Relaxed structures from a DFT study of these cases:
- a C dangling bond (backed by three Si) with added CH3 near the interface of SiO2 on the polar faces of 4H-SiC
- a C dangling bond (backed by three Si) near the interface of SiO2 on the polar faces of 4H-SiC

They can include metastable forms and reference structures, such as a clean host or a free molecule. Learned potentials proposed many of the starting structures, and made any amorphous part.

A periodic cell (C92H10O63Si120, charge +1, net moment 1 μB), relaxed in r2SCAN:
285
Lattice="11.0972 0 0 -0.4268 11.089 0 -0.8096 0.6209 25.9901" pbc="T T T"
C 4.049 4.625 0.488
C 4.928 1.623 0.628
C 3.152 7.601 0.623
C 10.841 0.096 0.735
C 7.94 1.032 0.743
C 1.873 2.388 0.713
C 0.94 5.294 0.722
C 6.149 6.847 0.692
C 8.262 9.013 0.692
C 2.31 10.547 0.728
C 10 3.027 0.768
C 7.016 3.875 0.781
C 9.162 6.05 0.8
C 0.172 8.273 0.792
C 5.288 9.798 0.761
Si 3.615 2.889 1.227
Si 2.739 5.842 1.171
Si 1.448 0.658 1.347
Si 5.722 5.119 1.29
Si 4.861 8.07 1.319
Si 1.884 8.808 1.33
Si 7.014 10.309 1.259
Si 4.022 11.033 1.341
Si 6.575 2.165 1.359
Si 0.583 3.561 1.395
Si 8.721 4.298 1.386
Si -0.251 6.587 1.446
Si 7.833 7.318 1.356
Si 9.968 9.49 1.364
Si 9.62 1.346 1.486
C 2.735 5.83 3.122
C 1.459 0.664 3.236
C 6.579 2.142 3.239
C 3.61 2.888 3.156
C 5.714 5.102 3.191
C 7.862 7.31 3.233
C 4.864 8.061 3.205
C 1.892 8.797 3.219
C 9.988 9.513 3.247
C 7.02 10.301 3.181
C 4.023 11.025 3.225
C 9.592 1.377 3.321
C 0.604 3.605 3.262
C 8.723 4.345 3.258
C -0.242 6.565 3.288
Si 3.173 1.169 3.845
Si 5.295 3.379 3.843
Si 2.33 4.116 3.82
Si 4.435 6.333 3.82
Si 1.484 7.066 3.847
Si 6.574 8.564 3.833
Si 6.156 0.419 3.856
Si 0.198 1.885 3.913
Si 8.286 2.622 3.888
Si 10.427 4.837 3.894
Si 7.423 5.584 3.853
Si 9.564 7.803 3.89
Si 3.594 9.299 3.855
Si 0.607 10.022 3.868
Si 8.712 10.742 3.892
C 6.159 0.408 5.749
C 5.303 3.373 5.742
C 2.334 4.117 5.73
C 7.432 5.588 5.743
C 4.443 6.336 5.723
C 1.483 7.066 5.741
C 6.579 8.558 5.731
C 3.175 1.164 5.75
C 0.192 1.889 5.788
C 8.288 2.623 5.767
C 10.432 4.843 5.769
C 9.574 7.802 5.768
C 3.598 9.296 5.751
C 0.612 10.024 5.764
C 8.714 10.747 5.773
Si 1.474 0.661 6.4
Si 9.571 1.387 6.386
Si 6.577 2.129 6.378
Si 3.603 2.883 6.386
Si 0.631 3.62 6.381
Si 8.718 4.353 6.375
Si 5.72 5.103 6.362
Si 2.753 5.836 6.381
Si -0.225 6.572 6.373
Si 7.854 7.32 6.364
Si 4.874 8.059 6.37
Si 1.898 8.792 6.386
Si 10.003 9.526 6.398
Si 7.006 10.27 6.395
Si 4.027 11.018 6.388
C 8.723 4.353 8.25
C 5.719 5.107 8.244
C -0.22 6.578 8.248
C 7.854 7.328 8.238
C 1.472 0.666 8.29
C 9.57 1.387 8.258
C 6.574 2.122 8.259
C 3.606 2.881 8.284
C 0.637 3.623 8.259
C 2.751 5.838 8.278
C 4.879 8.06 8.264
C 1.9 8.793 8.276
C 10.005 9.532 8.281
C 7.007 10.275 8.286
C 4.027 11.016 8.284
Si 6.986 3.852 8.843
Si 9.156 6.11 8.833
Si 7.869 0.912 8.921
Si 4.877 1.646 8.943
Si 1.904 2.396 8.929
Si 10.033 3.102 8.857
Si 4.027 4.603 8.922
Si 1.047 5.342 8.916
Si 6.158 6.827 8.894
Si 3.183 7.561 8.92
Si 0.193 8.297 8.907
Si 8.291 9.041 8.909
Si 5.303 9.779 8.925
Si 2.326 10.518 8.919
Si -0.668 11.262 8.914
C 10.047 3.092 10.718
C 6.979 3.845 10.692
C 9.157 6.117 10.68
C 7.874 0.92 10.829
C 1.903 2.407 10.834
C 4.033 4.607 10.827
C 1.047 5.34 10.824
C 6.161 6.827 10.789
C 3.188 7.566 10.824
C 0.189 8.293 10.796
C 8.291 9.042 10.802
C 5.305 9.781 10.828
C 2.322 10.521 10.806
C -0.672 11.272 10.803
C 4.875 1.648 10.87
Si 8.724 4.355 11.114
Si 1.467 0.674 11.421
Si 5.765 5.092 11.4
Si -0.264 6.56 11.411
Si 7.875 7.298 11.402
Si 1.891 8.798 11.431
Si 10.008 9.541 11.41
Si 9.581 1.424 11.466
Si 6.6 2.162 11.463
Si 3.596 2.9 11.51
Si 0.599 3.621 11.469
Si 2.759 5.843 11.465
Si 4.896 8.059 11.474
Si 7.015 10.278 11.451
Si 4.017 10.996 11.489
C 8.739 4.333 12.837
C 1.476 0.675 13.275
C 5.814 5.077 13.278
C -0.288 6.532 13.311
C 7.899 7.268 13.296
C 1.876 8.794 13.304
C 10.015 9.556 13.277
C 7.019 10.277 13.336
C 9.583 1.45 13.44
C 6.618 2.173 13.393
C 0.564 3.624 13.418
C 2.782 5.858 13.367
C 4.918 8.053 13.413
C 4.018 10.977 13.407
C 3.582 2.918 13.469
Si 7.633 5.436 13.815
Si 8.352 2.877 13.899
Si 10.192 4.792 13.869
Si 4.553 6.298 13.937
Si 1.418 7.071 13.913
Si 9.593 7.814 13.867
Si 0.616 10.044 13.904
Si 8.726 10.777 13.945
Si 6.167 0.425 13.978
Si 3.162 1.145 13.975
Si 0.226 1.872 14.008
Si 5.346 3.411 13.977
Si 6.66 8.526 13.98
Si 3.555 9.215 14.047
Si 2.247 4.194 14.054
C 8.715 4.407 15.163
H 1.258 7.145 15.359
O 9.534 7.95 15.496
O 0.671 10.214 15.548
O 6.056 0.426 15.592
O 2.962 1.025 15.605
O 5.513 3.625 15.606
O 4.797 6.164 15.563
O 6.987 8.567 15.611
O 8.732 10.525 15.575
O 0.438 1.663 15.665
O 1.998 4.483 15.666
O 3.332 8.943 15.661
Si 1.537 0.546 16.241
H 8.693 4.449 16.248
Si 8.485 9.015 16.15
Si 5.192 4.916 16.536
H 10.42 1.771 17.093
Si 2.404 5.138 17.103
O 2.45 6.753 17.1
Si 3.091 8.248 17.127
Si 6.232 0.746 17.154
O 7.46 1.785 17.302
O 3.884 4.572 17.419
O 6.285 5.287 17.659
O 8.757 8.978 17.716
O 4.898 1.456 17.753
O 4.554 8.181 17.796
O 1.233 11.508 17.84
O 10.028 1.538 17.946
O 6.092 10.406 17.877
O 2.107 9.112 18.077
O 1.497 4.577 18.317
Si 8.617 2.162 18.369
O 8.734 3.786 18.495
O 8.962 6.496 18.685
Si 5.587 9.069 18.651
Si 8.398 7.997 18.947
Si 1.495 10.329 18.953
O 6.787 8.067 19.059
Si 4.576 2.218 19.152
O 3.013 2.605 19.277
Si 5.902 5.044 19.259
O 5.51 3.487 19.415
Si 8.72 5.087 19.463
Si 1.899 3.705 19.637
H 4.852 5.937 19.736
O 0.082 10.007 19.656
O 8.174 1.465 19.762
O 4.862 9.558 19.996
O 7.253 5.236 20.133
O 0.553 2.992 20.187
O 2.518 10.678 20.183
O 4.987 1.169 20.303
O 9.055 8.595 20.284
O 9.832 4.883 20.612
Si 4.071 10.773 20.685
O 2.45 4.679 20.844
Si -0.995 9.7 20.818
Si 8.696 1.182 21.258
Si -0.495 3.616 21.265
O 9.285 11.008 21.303
O 9.541 2.498 21.709
O 1.027 6.714 21.727
Si 1.668 5.278 22.134
O -0.239 9.037 22.093
O 7.385 0.924 22.19
O 4.534 10.684 22.241
O 0.433 4.241 22.467
Si 0.16 7.628 22.742
Si 5.66 11.54 23.05
O 9.91 6.795 23.171
O 2.572 5.554 23.456
O 5.317 1.64 23.797
O 1.1 7.847 24.05
O 8.827 4.449 24.104
O 4.052 3.678 24.202
O 2.769 1.421 24.291
O 9.592 1.933 24.258
O 5.118 5.948 24.313
O 3.904 8.099 24.269
O 6.641 8.248 24.255
O 2.341 10.018 24.304
O 8.736 10.284 24.33
O 6.19 10.68 24.307
O 0.001 11.265 24.307
Si 9.513 5.909 24.451
H 0.826 2.346 24.575
Si 3.689 5.173 24.576
Si 4.128 2.179 24.719
H 1.716 3.802 24.762
Si 5.314 7.483 24.81
Si 2.407 8.48 24.754
Si 7.307 9.65 24.822
H 0.03 3.811 24.935
Si 1.516 11.257 24.868
Si 9.609 11.58 24.854
Si 8.744 3.093 25.029
C 0.902 3.229 25.18
O -0.18 5.853 25.303
O 8.44 6.749 25.344
O 7.368 2.168 25.352
H 6.236 4.477 25.677
H -0.662 8.835 25.687
H 4.448 10.425 25.657

A periodic cell (C92H10O63Si120), relaxed in HSE06:
285
Lattice="11.0972 0 0 -0.4268 11.089 0 -0.8096 0.6209 25.9901" pbc="T T T"
C 4.052 4.626 0.507
C 3.152 7.601 0.645
C 4.936 1.624 0.651
C 1.878 2.387 0.743
C 6.148 6.85 0.716
C 8.26 9.021 0.714
C 10.845 0.102 0.765
C 7.947 1.041 0.763
C 10.008 3.034 0.798
C 7.022 3.88 0.804
C 0.946 5.304 0.753
C 9.162 6.059 0.819
C 0.171 8.277 0.817
C 5.295 9.802 0.783
C 2.314 10.547 0.756
Si 3.62 2.886 1.246
Si 2.738 5.836 1.191
Si 5.725 5.119 1.309
Si 4.863 8.072 1.338
Si 7.021 10.317 1.282
Si 1.456 0.662 1.371
Si 6.586 2.169 1.382
Si 0.6 3.568 1.414
Si 8.729 4.307 1.408
Si 7.84 7.315 1.371
Si 1.885 8.807 1.352
Si 9.972 9.491 1.385
Si 4.028 11.034 1.363
Si 9.627 1.352 1.509
Si -0.244 6.58 1.462
C 2.739 5.833 3.137
C 3.614 2.891 3.172
C 5.716 5.105 3.208
C 7.863 7.315 3.248
C 4.866 8.065 3.222
C 1.894 8.799 3.237
C 7.022 10.306 3.199
C 4.026 11.029 3.243
C 1.462 0.666 3.256
C 9.595 1.381 3.343
C 6.582 2.147 3.259
C 0.608 3.609 3.282
C 8.727 4.349 3.277
C -0.242 6.57 3.308
C 9.989 9.517 3.265
Si 2.334 4.118 3.832
Si 4.437 6.335 3.831
Si 6.579 8.567 3.843
Si 6.16 0.422 3.87
Si 3.177 1.172 3.859
Si 0.204 1.889 3.926
Si 8.29 2.625 3.901
Si 5.299 3.382 3.857
Si 10.432 4.841 3.907
Si 7.427 5.588 3.863
Si 1.484 7.066 3.857
Si 9.568 7.803 3.901
Si 3.596 9.301 3.867
Si 0.609 10.024 3.88
Si 8.715 10.745 3.905
C 2.337 4.12 5.74
C 4.445 6.34 5.732
C 6.58 8.562 5.74
C 6.161 0.411 5.759
C 3.177 1.168 5.761
C 0.195 1.892 5.798
C 8.29 2.627 5.778
C 5.305 3.377 5.753
C 10.435 4.845 5.78
C 7.434 5.591 5.752
C 1.485 7.069 5.75
C 9.575 7.805 5.778
C 3.599 9.3 5.761
C 0.614 10.026 5.774
C 8.715 10.75 5.783
Si 1.476 0.664 6.405
Si 9.572 1.39 6.388
Si 6.578 2.132 6.381
Si 3.606 2.887 6.391
Si 0.634 3.624 6.384
Si 8.72 4.357 6.378
Si 5.721 5.108 6.365
Si 2.755 5.84 6.385
Si -0.224 6.576 6.375
Si 7.855 7.324 6.366
Si 4.876 8.063 6.373
Si 1.9 8.795 6.389
Si 10.003 9.529 6.402
Si 7.007 10.273 6.399
Si 4.029 11.021 6.392
C 5.72 5.111 8.245
C -0.217 6.581 8.248
C 7.856 7.331 8.239
C 1.475 0.668 8.293
C 9.573 1.388 8.258
C 6.576 2.124 8.261
C 3.609 2.882 8.287
C 0.641 3.626 8.259
C 8.725 4.355 8.253
C 2.754 5.84 8.28
C 4.881 8.063 8.266
C 1.902 8.796 8.278
C 10.007 9.534 8.284
C 7.009 10.278 8.288
C 4.029 11.019 8.287
Si 10.036 3.103 8.849
Si 6.986 3.856 8.836
Si 9.158 6.114 8.825
Si 7.87 0.916 8.916
Si 4.878 1.649 8.941
Si 1.905 2.399 8.925
Si 4.029 4.606 8.917
Si 1.048 5.344 8.911
Si 6.159 6.83 8.889
Si 3.184 7.565 8.915
Si 0.194 8.3 8.901
Si 8.292 9.045 8.903
Si 5.304 9.783 8.922
Si 2.327 10.521 8.916
Si -0.668 11.265 8.909
C 10.05 3.092 10.707
C 6.98 3.847 10.684
C 9.159 6.12 10.671
C 7.876 0.922 10.824
C 1.905 2.409 10.828
C 4.035 4.608 10.821
C 1.049 5.341 10.818
C 6.162 6.83 10.783
C 3.19 7.567 10.818
C 0.192 8.294 10.789
C 8.293 9.045 10.795
C 5.306 9.784 10.823
C 2.325 10.523 10.802
C -0.671 11.274 10.798
C 4.877 1.649 10.866
Si 8.73 4.353 11.089
Si 1.47 0.674 11.406
Si 6.603 2.163 11.449
Si 5.769 5.092 11.385
Si 2.762 5.843 11.45
Si -0.26 6.56 11.395
Si 7.879 7.298 11.385
Si 1.895 8.798 11.417
Si 10.011 9.542 11.393
Si 7.018 10.279 11.437
Si 9.585 1.425 11.452
Si 3.599 2.9 11.498
Si 0.601 3.62 11.455
Si 4.899 8.06 11.461
Si 4.02 10.997 11.479
C 8.739 4.337 12.811
C 1.476 0.677 13.262
C 5.817 5.081 13.262
C -0.286 6.53 13.293
C 7.9 7.268 13.278
C 1.878 8.796 13.291
C 10.016 9.557 13.26
C 7.019 10.28 13.323
C 9.583 1.452 13.426
C 6.62 2.177 13.378
C 0.563 3.625 13.406
C 2.784 5.859 13.351
C 4.919 8.055 13.4
C 4.02 10.98 13.4
C 3.582 2.921 13.457
Si 10.192 4.791 13.84
Si 7.638 5.435 13.786
Si 9.595 7.813 13.841
Si 8.355 2.881 13.87
Si 4.556 6.298 13.914
Si 1.42 7.07 13.89
Si 0.617 10.045 13.881
Si 8.729 10.775 13.923
Si 6.17 0.429 13.962
Si 3.161 1.147 13.958
Si 0.225 1.872 13.988
Si 5.348 3.415 13.955
Si 2.247 4.197 14.033
Si 6.664 8.526 13.955
Si 3.556 9.215 14.029
C 8.719 4.406 15.127
H 1.261 7.14 15.337
O 4.798 6.165 15.541
O 9.539 7.944 15.47
O 0.671 10.213 15.525
O 6.069 0.444 15.579
O 2.954 1.026 15.587
O 0.432 1.657 15.648
O 5.514 3.632 15.584
O 1.999 4.489 15.648
O 6.993 8.563 15.585
O 3.333 8.944 15.648
O 8.736 10.514 15.552
Si 8.489 9.005 16.118
Si 1.531 0.542 16.216
H 8.701 4.447 16.212
Si 5.191 4.919 16.509
Si 6.229 0.755 17.14
H 10.412 1.781 17.063
Si 2.408 5.145 17.079
O 2.452 6.759 17.078
Si 3.086 8.254 17.108
O 7.461 1.78 17.315
O 3.885 4.581 17.396
O 6.278 5.284 17.641
O 4.898 1.472 17.737
O 8.754 8.957 17.684
O 4.54 8.199 17.797
O 1.229 11.493 17.816
O 10.033 1.565 17.924
O 6.072 10.416 17.865
O 2.093 9.103 18.062
O 1.51 4.597 18.304
Si 8.623 2.168 18.368
O 8.724 3.791 18.491
Si 5.582 9.081 18.644
O 8.955 6.494 18.695
Si 8.395 7.999 18.928
Si 1.494 10.325 18.937
O 6.785 8.082 19.042
Si 4.566 2.227 19.134
Si 5.889 5.047 19.237
O 3.006 2.62 19.262
O 5.495 3.495 19.404
Si 8.706 5.085 19.466
Si 1.902 3.727 19.626
H 4.842 5.945 19.712
O 0.093 10.011 19.664
O 8.206 1.471 19.766
O 4.876 9.568 19.998
O 7.233 5.237 20.118
O 0.552 3.019 20.166
O 2.529 10.672 20.156
O 4.974 1.176 20.279
O 9.056 8.606 20.255
O 9.804 4.865 20.622
Si 4.075 10.782 20.675
O 2.453 4.691 20.836
Si -0.99 9.69 20.816
Si 8.71 1.177 21.264
Si -0.489 3.615 21.264
O 9.284 10.992 21.302
O 9.575 2.476 21.716
O 1.03 6.704 21.746
Si 1.679 5.272 22.141
O -0.248 9.009 22.084
O 7.388 0.933 22.181
O 4.541 10.709 22.227
O 0.449 4.23 22.453
Si 0.161 7.615 22.764
Si 5.667 11.553 23.053
O 9.918 6.788 23.203
O 2.586 5.531 23.459
O 5.32 1.642 23.807
O 8.841 4.448 24.135
O 1.113 7.852 24.054
O 4.067 3.678 24.229
O 2.78 1.417 24.319
O 9.595 1.937 24.289
O 5.112 5.957 24.334
O 3.902 8.104 24.294
O 6.632 8.262 24.283
O 2.335 10.021 24.331
O 6.2 10.685 24.298
O 0.004 11.273 24.34
O 8.737 10.296 24.364
Si 9.52 5.911 24.495
H 0.842 2.341 24.61
Si 3.692 5.17 24.601
Si 4.138 2.178 24.746
H 1.715 3.806 24.799
Si 5.311 7.488 24.84
Si 2.407 8.485 24.782
Si 7.305 9.66 24.848
Si 1.519 11.262 24.902
Si 9.613 11.589 24.892
H 0.029 3.8 24.972
Si 8.753 3.098 25.066
C 0.905 3.224 25.214
O -0.179 5.858 25.333
O 7.378 2.178 25.389
O 8.424 6.734 25.366
H 6.241 4.484 25.702
H -0.662 8.844 25.714
H 4.456 10.429 25.68
